Calculations on the (110) face of Hf2ZrCo3 intermetallic [P4/mmm] (8.8 Å film) with HSE12s yield a D(E) averaged from about 0.2 eV below to about 0.2 eV above E_F of 0.515 states/eV per atom and a spin polarisation of the electronic states near the Fermi level of 1.39 %.

With r²SCAN, we obtain for Si_Sb (6-fold site) in a sheet of Bi2Sb2S3Se3 (1 in 12) a largest local spin magnetic moment μ_spin of 0.049 μ_B.

With GGA-PBEsol, we obtain for a neutral N vacancy (site 2 of 5) in Ga2B3N5 [Cm] (30-atom cell) a cell spin magnetic moment of 0.991 μ_B and a largest local spin magnetic moment μ_spin of 0.081 μ_B.

Calculations on ReAgKBr5Cl [P1] with MACE-MPA-0 (machine-learned potential) yield a S-wave velocity of the polycrystalline material of 0.974 km s⁻¹ and a Debye characteristic temperature from elastic data of 99.53 K.

With r²SCAN, we obtain for the (11-20) face of palladium germanide (Pd3Ge4) [R-3m] (5.9 Å film) a surface energy γ of 0.91 J m⁻².

With GGA-PBEsol, we obtain for iron aluminum silicide (Fe5Al4Si) [P4/mmm] a D(E) averaged from about 0.2 eV below to about 0.2 eV above E_F of 1.014 states/eV per atom, a spin polarisation of the electronic states near the Fermi level of -56.25 % and a largest local spin magnetic moment μ_spin of 0.765 μ_B.

Calculations on the (001) face of TiAu2Zn2 intermetallic [Cmcm] (8.6 Å film) with r2SCAN+SOC yield an E_vac − E_F of 4.48 eV.

Calculations on Pd7Au2 [C2/m] with PET-OMAD-S (machine-learned potential) yield a G_Hill of 38.83 GPa, a Hill-averaged Young's modulus of 108.5 GPa, a highest Gamma-point phonon wavenumber of the calculated cell of 196.1 cm⁻¹, a polycrystalline Poisson's ratio ν (Hill average) of 0.397, a longitudinal wave velocity of the polycrystalline aggregate of 4.036 km s⁻¹ and a S-wave velocity of the polycrystalline material of 1.668 km s⁻¹.